Simulation summary

[r²SCAN on HSE06 geometries] beta-Si3N4, Pd at the Si position (Pd_Si), charge +1, spin 1/2, about Cs symmetry, nucleus: Pd with 4 N at 1.83 to 1.98 Å, part of the defect and with the most spin (remark: transition-metal guests' couplings missed their lab check; the orbital term is left out, and may be large): ¹⁰⁵Pd axial hyperfine constant b (with A∥ = a + 2b) = 15.0 MHz